Hf2Ir (Fd-3m): calculated and measured properties

Lattice constant a. Calculations give 12.35 Å with r2SCAN. Measurements give 12.352 Å (Ti2Ni type).